Relaxed structures from a DFT study of these cases:
- a 2-atom Bi cluster on Ir(111)
- a single Bi adatom on Ir(111)
- a 3-atom Bi cluster on Ir(111)
- a 4-atom Bi cluster on Ir(111)
- a 5-atom Bi cluster on Ir(111)
- a 6-atom Bi cluster on Ir(111)

They can include metastable forms and reference structures, such as a clean host or a free molecule. Learned potentials proposed many of the starting structures, and made any amorphous part.

A slab (BiIr64), relaxed in r2SCAN+rVV10 with the first 32 atoms held:
65
Lattice="10.8442 0 0 5.4221 9.3913 0 0 0 25.1" pbc="T T F"
Ir 1.356 0.783 2
Ir 4.067 0.783 2
Ir 6.778 0.783 2
Ir 9.489 0.783 2
Ir 2.711 3.13 2
Ir 5.422 3.13 2
Ir 8.133 3.13 2
Ir 10.844 3.13 2
Ir 4.067 5.478 2
Ir 6.778 5.478 2
Ir 9.489 5.478 2
Ir 12.2 5.478 2
Ir 5.422 7.826 2
Ir 8.133 7.826 2
Ir 10.844 7.826 2
Ir 13.555 7.826 2
Ir 2.711 1.565 4.214
Ir 5.422 1.565 4.214
Ir 8.133 1.565 4.214
Ir 10.844 1.565 4.214
Ir 4.067 3.913 4.214
Ir 6.778 3.913 4.214
Ir 9.489 3.913 4.214
Ir 12.2 3.913 4.214
Ir 5.422 6.261 4.214
Ir 8.133 6.261 4.214
Ir 10.844 6.261 4.214
Ir 13.555 6.261 4.214
Ir 6.778 8.609 4.214
Ir 9.489 8.609 4.214
Ir 12.2 8.609 4.214
Ir 14.911 8.609 4.214
Ir 0 0 6.381
Ir 2.71 0.013 6.418
Ir 5.421 -0.001 6.381
Ir 8.132 0 6.393
Ir 1.366 2.341 6.417
Ir 4.053 2.34 6.418
Ir 6.771 2.349 6.394
Ir 9.493 2.348 6.394
Ir 2.71 4.695 6.381
Ir 5.419 4.689 6.394
Ir 8.132 4.695 6.39
Ir 10.845 4.689 6.394
Ir 4.066 7.043 6.393
Ir 6.78 7.047 6.394
Ir 9.483 7.047 6.394
Ir 12.197 7.042 6.392
Ir 1.319 0.761 8.616
Ir 4.104 0.761 8.618
Ir 6.784 0.779 8.562
Ir 9.483 0.779 8.562
Ir 5.449 3.146 8.575
Ir 8.133 3.127 8.565
Ir 10.817 3.146 8.576
Ir 2.711 3.174 8.617
Ir 4.067 5.486 8.562
Ir 6.775 5.48 8.565
Ir 9.491 5.479 8.565
Ir 12.2 5.486 8.561
Ir 5.416 7.823 8.562
Ir 8.133 7.795 8.576
Ir 10.851 7.823 8.561
Ir 13.556 7.826 8.565
Bi 2.712 1.566 10.79

A slab (BiIr64), relaxed in r2SCAN+rVV10 with the first 32 atoms held:
65
Lattice="10.8442 0 0 5.4221 9.3913 0 0 0 25.1" pbc="T T F"
Ir 1.356 0.783 2
Ir 4.067 0.783 2
Ir 6.778 0.783 2
Ir 9.489 0.783 2
Ir 2.711 3.13 2
Ir 5.422 3.13 2
Ir 8.133 3.13 2
Ir 10.844 3.13 2
Ir 4.067 5.478 2
Ir 6.778 5.478 2
Ir 9.489 5.478 2
Ir 12.2 5.478 2
Ir 5.422 7.826 2
Ir 8.133 7.826 2
Ir 10.844 7.826 2
Ir 13.555 7.826 2
Ir 2.711 1.565 4.214
Ir 5.422 1.565 4.214
Ir 8.133 1.565 4.214
Ir 10.844 1.565 4.214
Ir 4.067 3.913 4.214
Ir 6.778 3.913 4.214
Ir 9.489 3.913 4.214
Ir 12.2 3.913 4.214
Ir 5.422 6.261 4.214
Ir 8.133 6.261 4.214
Ir 10.844 6.261 4.214
Ir 13.555 6.261 4.214
Ir 6.778 8.609 4.214
Ir 9.489 8.609 4.214
Ir 12.2 8.609 4.214
Ir 14.911 8.609 4.214
Ir 8.133 -0.001 6.395
Ir 10.843 0.001 6.388
Ir 4.057 2.352 6.392
Ir 6.786 2.352 6.392
Ir 9.493 2.358 6.398
Ir 12.193 2.357 6.397
Ir 5.421 4.696 6.395
Ir 8.144 4.695 6.398
Ir 10.843 4.695 6.418
Ir 13.543 4.694 6.397
Ir 6.778 7.042 6.388
Ir 9.493 7.033 6.397
Ir 12.192 7.033 6.397
Ir 14.908 7.042 6.388
Ir 8.131 9.39 6.395
Ir 10.843 9.381 6.392
Ir 1.357 0.772 8.565
Ir 4.068 0.783 8.564
Ir 6.777 0.783 8.564
Ir 9.486 0.773 8.565
Ir 2.735 3.116 8.565
Ir 5.422 3.129 8.564
Ir 8.109 3.116 8.565
Ir 10.844 3.073 8.622
Ir 4.075 5.481 8.564
Ir 6.768 5.481 8.565
Ir 9.439 5.507 8.622
Ir 12.249 5.507 8.622
Ir 5.422 7.826 8.561
Ir 8.125 7.833 8.565
Ir 13.562 7.832 8.564
Ir 10.844 7.854 8.565
Bi 10.842 4.694 10.785

A slab (BiIr64), relaxed in RPBE with the first 32 atoms held:
65
Lattice="10.9924 0 0 5.4962 9.5197 0 0 0 25.4431" pbc="T T F"
Ir 1.375 0.794 2.027
Ir 4.122 0.794 2.027
Ir 6.871 0.794 2.027
Ir 9.619 0.794 2.027
Ir 2.748 3.173 2.027
Ir 5.496 3.173 2.027
Ir 8.244 3.173 2.027
Ir 10.992 3.173 2.027
Ir 4.122 5.553 2.027
Ir 6.871 5.553 2.027
Ir 9.619 5.553 2.027
Ir 12.367 5.553 2.027
Ir 5.496 7.933 2.027
Ir 8.244 7.933 2.027
Ir 10.992 7.933 2.027
Ir 13.74 7.933 2.027
Ir 2.748 1.586 4.272
Ir 5.496 1.586 4.272
Ir 8.244 1.586 4.272
Ir 10.992 1.586 4.272
Ir 4.122 3.966 4.272
Ir 6.871 3.966 4.272
Ir 9.619 3.966 4.272
Ir 12.367 3.966 4.272
Ir 5.496 6.347 4.272
Ir 8.244 6.347 4.272
Ir 10.992 6.347 4.272
Ir 13.74 6.347 4.272
Ir 6.871 8.727 4.272
Ir 9.619 8.727 4.272
Ir 12.367 8.727 4.272
Ir 15.115 8.727 4.272
Ir 0.002 0.001 6.467
Ir 2.748 0.015 6.504
Ir 5.495 0.001 6.467
Ir 8.245 0.001 6.476
Ir 1.387 2.373 6.503
Ir 4.11 2.373 6.503
Ir 6.864 2.382 6.478
Ir 9.625 2.382 6.478
Ir 2.748 4.758 6.466
Ir 5.495 4.754 6.478
Ir 8.245 4.76 6.475
Ir 10.995 4.754 6.478
Ir 4.123 7.139 6.476
Ir 6.875 7.145 6.478
Ir 9.614 7.145 6.478
Ir 12.366 7.14 6.476
Ir 1.336 0.771 8.735
Ir 4.16 0.772 8.735
Ir 6.877 0.789 8.674
Ir 9.611 0.789 8.674
Ir 2.748 3.217 8.734
Ir 5.526 3.19 8.689
Ir 8.244 3.17 8.678
Ir 10.963 3.19 8.689
Ir 4.122 5.561 8.674
Ir 6.868 5.554 8.678
Ir 9.621 5.554 8.678
Ir 12.367 5.561 8.674
Ir 5.489 7.929 8.674
Ir 8.244 7.899 8.689
Ir 10.999 7.929 8.674
Ir 13.74 7.933 8.678
Bi 2.748 1.587 10.944

A slab (BiIr64), relaxed in PBEsol with the first 32 atoms held:
65
Lattice="10.834 0 0 5.417 9.3825 0 0 0 25.0764" pbc="T T F"
Ir 1.355 0.782 1.998
Ir 4.063 0.782 1.998
Ir 6.772 0.782 1.998
Ir 9.48 0.782 1.998
Ir 2.708 3.127 1.998
Ir 5.417 3.127 1.998
Ir 8.125 3.127 1.998
Ir 10.834 3.127 1.998
Ir 4.063 5.473 1.998
Ir 6.772 5.473 1.998
Ir 9.48 5.473 1.998
Ir 12.188 5.473 1.998
Ir 5.417 7.819 1.998
Ir 8.125 7.819 1.998
Ir 10.834 7.819 1.998
Ir 13.542 7.819 1.998
Ir 2.708 1.564 4.21
Ir 5.417 1.564 4.21
Ir 8.125 1.564 4.21
Ir 10.834 1.564 4.21
Ir 4.063 3.909 4.21
Ir 6.772 3.909 4.21
Ir 9.48 3.909 4.21
Ir 12.189 3.909 4.21
Ir 5.417 6.255 4.21
Ir 8.125 6.255 4.21
Ir 10.834 6.255 4.21
Ir 13.542 6.255 4.21
Ir 6.772 8.601 4.21
Ir 9.48 8.601 4.21
Ir 12.188 8.601 4.21
Ir 14.897 8.601 4.21
Ir 0.001 0 6.377
Ir 2.709 0.013 6.413
Ir 5.417 0.001 6.377
Ir 8.126 0.001 6.388
Ir 1.365 2.339 6.413
Ir 4.052 2.34 6.412
Ir 6.766 2.348 6.391
Ir 9.486 2.348 6.391
Ir 2.709 4.691 6.377
Ir 5.416 4.686 6.391
Ir 8.126 4.691 6.388
Ir 10.836 4.686 6.391
Ir 4.064 7.037 6.388
Ir 6.776 7.041 6.391
Ir 9.476 7.041 6.391
Ir 12.188 7.037 6.388
Ir 1.318 0.761 8.603
Ir 4.099 0.761 8.603
Ir 6.778 0.778 8.552
Ir 9.472 0.778 8.552
Ir 5.444 3.143 8.569
Ir 8.125 3.125 8.557
Ir 10.807 3.143 8.568
Ir 2.708 3.169 8.603
Ir 4.063 5.481 8.552
Ir 6.769 5.474 8.557
Ir 9.482 5.474 8.557
Ir 12.188 5.481 8.552
Ir 5.41 7.814 8.552
Ir 8.125 7.788 8.568
Ir 10.84 7.814 8.552
Ir 13.542 7.819 8.556
Bi 2.709 1.564 10.782

A slab (Bi2Ir64), relaxed in r2SCAN+rVV10 with the first 32 atoms held:
66
Lattice="10.8442 0 0 5.4221 9.3913 0 0 0 25.1" pbc="T T F"
Ir 1.356 0.783 2
Ir 4.067 0.783 2
Ir 6.778 0.783 2
Ir 9.489 0.783 2
Ir 2.711 3.13 2
Ir 5.422 3.13 2
Ir 8.133 3.13 2
Ir 10.844 3.13 2
Ir 4.067 5.478 2
Ir 6.778 5.478 2
Ir 9.489 5.478 2
Ir 12.2 5.478 2
Ir 5.422 7.826 2
Ir 8.133 7.826 2
Ir 10.844 7.826 2
Ir 13.555 7.826 2
Ir 2.711 1.565 4.214
Ir 5.422 1.565 4.214
Ir 8.133 1.565 4.214
Ir 10.844 1.565 4.214
Ir 4.067 3.913 4.214
Ir 6.778 3.913 4.214
Ir 9.489 3.913 4.214
Ir 12.2 3.913 4.214
Ir 5.422 6.261 4.214
Ir 8.133 6.261 4.214
Ir 10.844 6.261 4.214
Ir 13.555 6.261 4.214
Ir 6.778 8.609 4.214
Ir 9.489 8.609 4.214
Ir 12.2 8.609 4.214
Ir 14.911 8.609 4.214
Ir 8.137 0.005 6.392
Ir 10.84 0.005 6.391
Ir 1.357 2.344 6.382
Ir 4.066 2.339 6.394
Ir 6.777 2.344 6.382
Ir 9.489 2.361 6.411
Ir 5.433 4.702 6.39
Ir 8.148 4.695 6.422
Ir 10.83 4.694 6.422
Ir 13.545 4.702 6.391
Ir 4.066 7.045 6.391
Ir 6.788 7.038 6.394
Ir 9.489 7.046 6.413
Ir 12.189 7.039 6.394
Ir 8.134 9.384 6.399
Ir 10.843 9.384 6.399
Ir 1.35 0.79 8.559
Ir 4.066 0.815 8.567
Ir 6.782 0.79 8.559
Ir 9.488 0.753 8.574
Ir 2.718 3.131 8.559
Ir 5.415 3.131 8.559
Ir 8.085 3.113 8.612
Ir 10.892 3.113 8.611
Ir 4.066 5.478 8.561
Ir 6.731 5.482 8.568
Ir 12.246 5.482 8.567
Ir 5.414 7.83 8.562
Ir 13.563 7.83 8.562
Ir 8.077 7.856 8.611
Ir 10.899 7.855 8.611
Ir 9.489 5.48 8.669
Bi 9.488 3.72 10.819
Bi 9.488 7.286 10.817

A slab (Bi2Ir64), relaxed in r2SCAN+rVV10 with the first 32 atoms held:
66
Lattice="10.8442 0 0 5.4221 9.3913 0 0 0 25.1" pbc="T T F"
Ir 1.356 0.783 2
Ir 4.067 0.783 2
Ir 6.778 0.783 2
Ir 9.489 0.783 2
Ir 2.711 3.13 2
Ir 5.422 3.13 2
Ir 8.133 3.13 2
Ir 10.844 3.13 2
Ir 4.067 5.478 2
Ir 6.778 5.478 2
Ir 9.489 5.478 2
Ir 12.2 5.478 2
Ir 5.422 7.826 2
Ir 8.133 7.826 2
Ir 10.844 7.826 2
Ir 13.555 7.826 2
Ir 2.711 1.565 4.214
Ir 5.422 1.565 4.214
Ir 8.133 1.565 4.214
Ir 10.844 1.565 4.214
Ir 4.067 3.913 4.214
Ir 6.778 3.913 4.214
Ir 9.489 3.913 4.214
Ir 12.2 3.913 4.214
Ir 5.422 6.261 4.214
Ir 8.133 6.261 4.214
Ir 10.844 6.261 4.214
Ir 13.555 6.261 4.214
Ir 6.778 8.609 4.214
Ir 9.489 8.609 4.214
Ir 12.2 8.609 4.214
Ir 14.911 8.609 4.214
Ir 8.127 0.001 6.392
Ir 1.355 2.336 6.391
Ir 6.775 2.342 6.391
Ir 9.487 2.347 6.391
Ir 4.069 2.35 6.382
Ir 2.719 4.7 6.393
Ir 5.427 4.7 6.399
Ir 8.132 4.707 6.393
Ir 10.834 4.702 6.391
Ir 4.073 7.046 6.399
Ir 6.776 7.042 6.413
Ir 12.204 7.045 6.382
Ir 9.482 7.057 6.422
Ir 5.431 9.385 6.394
Ir 8.141 9.379 6.422
Ir 10.832 9.384 6.412
Ir 1.329 0.822 8.568
Ir 4.057 0.833 8.61
Ir 6.802 0.797 8.573
Ir 9.481 0.787 8.562
Ir 2.707 3.137 8.558
Ir 5.418 3.123 8.559
Ir 8.133 3.122 8.562
Ir 10.844 3.13 8.561
Ir 6.78 5.416 8.61
Ir 9.509 5.436 8.568
Ir 4.039 5.462 8.567
Ir 12.204 5.472 8.558
Ir 10.883 7.793 8.61
Ir 13.546 7.826 8.559
Ir 5.37 7.859 8.61
Ir 8.133 7.826 8.67
Bi 6.567 6.922 10.817
Bi 9.657 8.706 10.82

A slab (Bi2Ir64), relaxed in r2SCAN+rVV10 with the first 32 atoms held:
66
Lattice="10.8442 0 0 5.4221 9.3913 0 0 0 25.1" pbc="T T F"
Ir 1.356 0.783 2
Ir 4.067 0.783 2
Ir 6.778 0.783 2
Ir 9.489 0.783 2
Ir 2.711 3.13 2
Ir 5.422 3.13 2
Ir 8.133 3.13 2
Ir 10.844 3.13 2
Ir 4.067 5.478 2
Ir 6.778 5.478 2
Ir 9.489 5.478 2
Ir 12.2 5.478 2
Ir 5.422 7.826 2
Ir 8.133 7.826 2
Ir 10.844 7.826 2
Ir 13.555 7.826 2
Ir 2.711 1.565 4.214
Ir 5.422 1.565 4.214
Ir 8.133 1.565 4.214
Ir 10.844 1.565 4.214
Ir 4.067 3.913 4.214
Ir 6.778 3.913 4.214
Ir 9.489 3.913 4.214
Ir 12.2 3.913 4.214
Ir 5.422 6.261 4.214
Ir 8.133 6.261 4.214
Ir 10.844 6.261 4.214
Ir 13.555 6.261 4.214
Ir 6.778 8.609 4.214
Ir 9.489 8.609 4.214
Ir 12.2 8.609 4.214
Ir 14.911 8.609 4.214
Ir 2.705 0.001 6.391
Ir 1.353 2.342 6.391
Ir 4.065 2.347 6.391
Ir 6.778 2.336 6.39
Ir 9.491 2.351 6.382
Ir 5.412 4.702 6.39
Ir 8.141 4.7 6.393
Ir 10.85 4.7 6.399
Ir 13.555 4.707 6.393
Ir 6.781 7.045 6.382
Ir 9.496 7.046 6.399
Ir 12.198 7.043 6.413
Ir 14.904 7.057 6.422
Ir 10.854 9.385 6.394
Ir 13.564 9.379 6.422
Ir 16.254 9.385 6.412
Ir 1.381 0.797 8.573
Ir 4.059 0.788 8.562
Ir 6.752 0.821 8.567
Ir 9.48 0.832 8.612
Ir 2.711 3.122 8.562
Ir 5.422 3.13 8.561
Ir 8.129 3.137 8.558
Ir 10.84 3.122 8.559
Ir 4.087 5.436 8.567
Ir 12.202 5.415 8.611
Ir 6.781 5.472 8.558
Ir 9.461 5.462 8.567
Ir 5.461 7.794 8.612
Ir 8.124 7.826 8.559
Ir 10.791 7.86 8.611
Ir 13.553 7.825 8.67
Bi 11.985 6.919 10.816
Bi 15.075 8.703 10.819

A slab (Bi2Ir64), relaxed in RPBE with the first 32 atoms held:
66
Lattice="10.9924 0 0 5.4962 9.5197 0 0 0 25.4431" pbc="T T F"
Ir 1.375 0.794 2.027
Ir 4.122 0.794 2.027
Ir 6.871 0.794 2.027
Ir 9.619 0.794 2.027
Ir 2.748 3.173 2.027
Ir 5.496 3.173 2.027
Ir 8.244 3.173 2.027
Ir 10.992 3.173 2.027
Ir 4.122 5.553 2.027
Ir 6.871 5.553 2.027
Ir 9.619 5.553 2.027
Ir 12.367 5.553 2.027
Ir 5.496 7.933 2.027
Ir 8.244 7.933 2.027
Ir 10.992 7.933 2.027
Ir 13.74 7.933 2.027
Ir 2.748 1.586 4.272
Ir 5.496 1.586 4.272
Ir 8.244 1.586 4.272
Ir 10.992 1.586 4.272
Ir 4.122 3.966 4.272
Ir 6.871 3.966 4.272
Ir 9.619 3.966 4.272
Ir 12.367 3.966 4.272
Ir 5.496 6.347 4.272
Ir 8.244 6.347 4.272
Ir 10.992 6.347 4.272
Ir 13.74 6.347 4.272
Ir 6.871 8.727 4.272
Ir 9.619 8.727 4.272
Ir 12.367 8.727 4.272
Ir 15.115 8.727 4.272
Ir 2.742 0.001 6.475
Ir 1.371 2.374 6.475
Ir 4.121 2.379 6.474
Ir 6.87 2.368 6.473
Ir 9.621 2.381 6.467
Ir 5.486 4.766 6.473
Ir 8.253 4.765 6.476
Ir 10.999 4.765 6.484
Ir 13.739 4.772 6.479
Ir 6.873 7.142 6.467
Ir 9.626 7.142 6.484
Ir 12.366 7.139 6.499
Ir 15.107 7.154 6.51
Ir 11.002 9.512 6.479
Ir 13.75 9.506 6.51
Ir 16.476 9.513 6.497
Ir 1.401 0.809 8.686
Ir 4.115 0.799 8.674
Ir 6.842 0.835 8.68
Ir 9.61 0.845 8.729
Ir 2.749 3.164 8.674
Ir 5.496 3.173 8.673
Ir 8.24 3.18 8.67
Ir 10.988 3.165 8.671
Ir 4.144 5.508 8.68
Ir 6.874 5.546 8.67
Ir 9.589 5.536 8.68
Ir 12.369 5.487 8.727
Ir 5.537 7.9 8.729
Ir 8.235 7.934 8.671
Ir 10.936 7.968 8.727
Ir 13.74 7.933 8.792
Bi 12.145 7.012 10.969
Bi 15.287 8.826 10.974

A slab (Bi2Ir64), relaxed in PBEsol with the first 32 atoms held:
66
Lattice="10.834 0 0 5.417 9.3825 0 0 0 25.0764" pbc="T T F"
Ir 1.355 0.782 1.998
Ir 4.063 0.782 1.998
Ir 6.772 0.782 1.998
Ir 9.48 0.782 1.998
Ir 2.708 3.127 1.998
Ir 5.417 3.127 1.998
Ir 8.125 3.127 1.998
Ir 10.834 3.127 1.998
Ir 4.063 5.473 1.998
Ir 6.772 5.473 1.998
Ir 9.48 5.473 1.998
Ir 12.188 5.473 1.998
Ir 5.417 7.819 1.998
Ir 8.125 7.819 1.998
Ir 10.834 7.819 1.998
Ir 13.542 7.819 1.998
Ir 2.708 1.564 4.21
Ir 5.417 1.564 4.21
Ir 8.125 1.564 4.21
Ir 10.834 1.564 4.21
Ir 4.063 3.909 4.21
Ir 6.772 3.909 4.21
Ir 9.48 3.909 4.21
Ir 12.189 3.909 4.21
Ir 5.417 6.255 4.21
Ir 8.125 6.255 4.21
Ir 10.834 6.255 4.21
Ir 13.542 6.255 4.21
Ir 6.772 8.601 4.21
Ir 9.48 8.601 4.21
Ir 12.188 8.601 4.21
Ir 14.897 8.601 4.21
Ir 2.703 0.001 6.388
Ir 1.352 2.34 6.388
Ir 4.062 2.345 6.387
Ir 6.771 2.336 6.387
Ir 9.482 2.348 6.378
Ir 5.409 4.696 6.387
Ir 8.133 4.696 6.388
Ir 10.839 4.696 6.395
Ir 13.542 4.701 6.39
Ir 6.775 7.038 6.378
Ir 9.486 7.039 6.395
Ir 12.186 7.036 6.405
Ir 14.892 7.049 6.416
Ir 10.842 9.377 6.39
Ir 13.55 9.372 6.416
Ir 16.241 9.377 6.408
Ir 8.122 3.135 8.55
Ir 6.776 5.466 8.55
Ir 1.378 0.796 8.567
Ir 4.055 0.788 8.553
Ir 6.746 0.82 8.561
Ir 9.472 0.831 8.598
Ir 2.71 3.118 8.553
Ir 5.417 3.128 8.552
Ir 10.83 3.12 8.55
Ir 4.083 5.432 8.561
Ir 12.191 5.41 8.597
Ir 9.455 5.459 8.561
Ir 5.456 7.788 8.598
Ir 8.117 7.819 8.55
Ir 13.543 7.819 8.644
Ir 10.781 7.852 8.597
Bi 11.992 6.924 10.804
Bi 15.048 8.688 10.81

A slab (Bi3Ir64), relaxed in r2SCAN+rVV10 with the first 32 atoms held:
67
Lattice="10.8442 0 0 5.4221 9.3913 0 0 0 25.1" pbc="T T F"
Ir 1.356 0.783 2
Ir 4.067 0.783 2
Ir 6.778 0.783 2
Ir 9.489 0.783 2
Ir 2.711 3.13 2
Ir 5.422 3.13 2
Ir 8.133 3.13 2
Ir 10.844 3.13 2
Ir 4.067 5.478 2
Ir 6.778 5.478 2
Ir 9.489 5.478 2
Ir 12.2 5.478 2
Ir 5.422 7.826 2
Ir 8.133 7.826 2
Ir 10.844 7.826 2
Ir 13.555 7.826 2
Ir 2.711 1.565 4.214
Ir 5.422 1.565 4.214
Ir 8.133 1.565 4.214
Ir 10.844 1.565 4.214
Ir 4.067 3.913 4.214
Ir 6.778 3.913 4.214
Ir 9.489 3.913 4.214
Ir 12.2 3.913 4.214
Ir 5.422 6.261 4.214
Ir 8.133 6.261 4.214
Ir 10.844 6.261 4.214
Ir 13.555 6.261 4.214
Ir 6.778 8.609 4.214
Ir 9.489 8.609 4.214
Ir 12.2 8.609 4.214
Ir 14.911 8.609 4.214
Ir 8.126 0.013 6.416
Ir 4.079 2.345 6.388
Ir 6.788 2.341 6.428
Ir 9.472 2.346 6.416
Ir 12.189 2.351 6.387
Ir 5.43 4.684 6.388
Ir 8.134 4.699 6.412
Ir 10.833 4.69 6.388
Ir 13.552 4.696 6.39
Ir 6.787 7.041 6.397
Ir 9.493 7.04 6.411
Ir 14.901 7.049 6.387
Ir 12.198 7.054 6.387
Ir 5.427 9.387 6.381
Ir 8.139 9.382 6.397
Ir 10.84 9.387 6.412
Ir 1.347 0.787 8.555
Ir 4.009 0.825 8.604
Ir 9.534 0.756 8.601
Ir 2.703 3.139 8.557
Ir 10.886 3.133 8.562
Ir 5.376 3.157 8.561
Ir 4.055 5.48 8.557
Ir 6.713 5.508 8.604
Ir 9.537 5.486 8.606
Ir 12.207 5.473 8.557
Ir 5.414 7.832 8.555
Ir 8.104 7.843 8.572
Ir 10.862 7.779 8.605
Ir 13.573 7.787 8.563
Ir 6.765 0.778 8.674
Ir 8.13 3.143 8.672
Bi 8.115 4.991 10.816
Bi 10.578 9.258 10.816
Bi 8.3 1.47 10.859

A slab (Bi3Ir64), relaxed in r2SCAN+rVV10 with the first 32 atoms held:
67
Lattice="10.8442 0 0 5.4221 9.3913 0 0 0 25.1" pbc="T T F"
Ir 1.356 0.783 2
Ir 4.067 0.783 2
Ir 6.778 0.783 2
Ir 9.489 0.783 2
Ir 2.711 3.13 2
Ir 5.422 3.13 2
Ir 8.133 3.13 2
Ir 10.844 3.13 2
Ir 4.067 5.478 2
Ir 6.778 5.478 2
Ir 9.489 5.478 2
Ir 12.2 5.478 2
Ir 5.422 7.826 2
Ir 8.133 7.826 2
Ir 10.844 7.826 2
Ir 13.555 7.826 2
Ir 2.711 1.565 4.214
Ir 5.422 1.565 4.214
Ir 8.133 1.565 4.214
Ir 10.844 1.565 4.214
Ir 4.067 3.913 4.214
Ir 6.778 3.913 4.214
Ir 9.489 3.913 4.214
Ir 12.2 3.913 4.214
Ir 5.422 6.261 4.214
Ir 8.133 6.261 4.214
Ir 10.844 6.261 4.214
Ir 13.555 6.261 4.214
Ir 6.778 8.609 4.214
Ir 9.489 8.609 4.214
Ir 12.2 8.609 4.214
Ir 14.911 8.609 4.214
Ir 0.004 0.003 6.377
Ir 5.418 0.003 6.377
Ir 1.357 2.353 6.393
Ir 4.064 2.353 6.393
Ir 6.769 2.354 6.39
Ir 9.498 2.354 6.39
Ir 2.711 4.695 6.411
Ir 5.42 4.712 6.421
Ir 8.133 4.698 6.373
Ir 10.846 4.712 6.42
Ir 4.071 7.033 6.42
Ir 6.775 7.04 6.414
Ir 9.49 7.04 6.414
Ir 12.195 7.033 6.42
Ir 8.133 9.377 6.393
Ir 13.555 9.378 6.388
Ir 1.353 0.778 8.555
Ir 4.068 0.777 8.555
Ir 6.78 0.788 8.554
Ir 9.486 0.789 8.554
Ir 2.712 3.068 8.596
Ir 5.446 3.087 8.567
Ir 8.133 3.118 8.552
Ir 10.82 3.087 8.567
Ir 6.811 5.437 8.597
Ir 9.456 5.438 8.598
Ir 5.412 7.881 8.606
Ir 8.133 7.858 8.594
Ir 10.853 7.881 8.606
Ir 13.555 7.879 8.574
Ir 4.078 5.484 8.665
Ir 12.189 5.483 8.665
Bi 5.644 6.386 10.815
Bi 10.624 6.386 10.816
Bi 2.711 4.472 10.857

A slab (Bi3Ir64), relaxed in RPBE with the first 32 atoms held:
67
Lattice="10.9924 0 0 5.4962 9.5197 0 0 0 25.4431" pbc="T T F"
Ir 1.375 0.794 2.027
Ir 4.122 0.794 2.027
Ir 6.871 0.794 2.027
Ir 9.619 0.794 2.027
Ir 2.748 3.173 2.027
Ir 5.496 3.173 2.027
Ir 8.244 3.173 2.027
Ir 10.992 3.173 2.027
Ir 4.122 5.553 2.027
Ir 6.871 5.553 2.027
Ir 9.619 5.553 2.027
Ir 12.367 5.553 2.027
Ir 5.496 7.933 2.027
Ir 8.244 7.933 2.027
Ir 10.992 7.933 2.027
Ir 13.74 7.933 2.027
Ir 2.748 1.586 4.272
Ir 5.496 1.586 4.272
Ir 8.244 1.586 4.272
Ir 10.992 1.586 4.272
Ir 4.122 3.966 4.272
Ir 6.871 3.966 4.272
Ir 9.619 3.966 4.272
Ir 12.367 3.966 4.272
Ir 5.496 6.347 4.272
Ir 8.244 6.347 4.272
Ir 10.992 6.347 4.272
Ir 13.74 6.347 4.272
Ir 6.871 8.727 4.272
Ir 9.619 8.727 4.272
Ir 12.367 8.727 4.272
Ir 15.115 8.727 4.272
Ir 8.237 0.015 6.503
Ir 4.137 2.377 6.473
Ir 6.884 2.373 6.517
Ir 9.602 2.38 6.503
Ir 12.357 2.385 6.47
Ir 5.506 4.749 6.472
Ir 8.246 4.763 6.499
Ir 10.981 4.756 6.473
Ir 13.739 4.761 6.472
Ir 6.882 7.138 6.483
Ir 9.624 7.136 6.498
Ir 15.106 7.146 6.47
Ir 12.365 7.152 6.473
Ir 5.501 9.517 6.466
Ir 8.252 9.511 6.482
Ir 10.991 9.517 6.499
Ir 1.365 0.798 8.666
Ir 4.061 0.837 8.72
Ir 9.666 0.766 8.716
Ir 2.74 3.183 8.668
Ir 5.447 3.201 8.674
Ir 11.038 3.178 8.675
Ir 12.376 5.548 8.669
Ir 4.109 5.556 8.668
Ir 6.802 5.584 8.72
Ir 9.67 5.562 8.723
Ir 5.488 7.939 8.666
Ir 11.011 7.885 8.723
Ir 13.76 7.892 8.675
Ir 8.213 7.951 8.686
Ir 6.859 0.789 8.793
Ir 8.243 3.185 8.793
Bi 8.417 1.487 11.015
Bi 8.224 5.06 10.967
Bi 10.723 9.387 10.967

A slab (Bi3Ir64), relaxed in PBEsol with the first 32 atoms held:
67
Lattice="10.834 0 0 5.417 9.3825 0 0 0 25.0764" pbc="T T F"
Ir 1.355 0.782 1.998
Ir 4.063 0.782 1.998
Ir 6.772 0.782 1.998
Ir 9.48 0.782 1.998
Ir 2.708 3.127 1.998
Ir 5.417 3.127 1.998
Ir 8.125 3.127 1.998
Ir 10.834 3.127 1.998
Ir 4.063 5.473 1.998
Ir 6.772 5.473 1.998
Ir 9.48 5.473 1.998
Ir 12.188 5.473 1.998
Ir 5.417 7.819 1.998
Ir 8.125 7.819 1.998
Ir 10.834 7.819 1.998
Ir 13.542 7.819 1.998
Ir 2.708 1.564 4.21
Ir 5.417 1.564 4.21
Ir 8.125 1.564 4.21
Ir 10.834 1.564 4.21
Ir 4.063 3.909 4.21
Ir 6.772 3.909 4.21
Ir 9.48 3.909 4.21
Ir 12.189 3.909 4.21
Ir 5.417 6.255 4.21
Ir 8.125 6.255 4.21
Ir 10.834 6.255 4.21
Ir 13.542 6.255 4.21
Ir 6.772 8.601 4.21
Ir 9.48 8.601 4.21
Ir 12.188 8.601 4.21
Ir 14.897 8.601 4.21
Ir 8.12 0.011 6.411
Ir 4.074 2.344 6.385
Ir 6.781 2.34 6.421
Ir 9.468 2.345 6.411
Ir 12.181 2.35 6.383
Ir 5.424 4.683 6.385
Ir 8.127 4.696 6.406
Ir 10.826 4.687 6.386
Ir 13.541 4.693 6.384
Ir 6.782 7.037 6.394
Ir 9.484 7.035 6.407
Ir 12.188 7.047 6.386
Ir 14.89 7.043 6.383
Ir 5.423 9.38 6.378
Ir 8.131 9.374 6.394
Ir 10.831 9.379 6.406
Ir 1.347 0.785 8.547
Ir 2.701 3.137 8.549
Ir 4.05 5.475 8.549
Ir 5.41 7.824 8.547
Ir 4.006 0.822 8.593
Ir 6.762 0.778 8.646
Ir 9.525 0.756 8.591
Ir 8.124 3.137 8.646
Ir 10.876 3.13 8.558
Ir 5.373 3.153 8.556
Ir 6.708 5.502 8.593
Ir 9.529 5.481 8.594
Ir 12.199 5.467 8.55
Ir 8.099 7.834 8.569
Ir 10.851 7.772 8.594
Ir 13.561 7.782 8.558
Bi 8.109 4.96 10.806
Bi 10.592 9.262 10.806
Bi 8.274 1.478 10.85
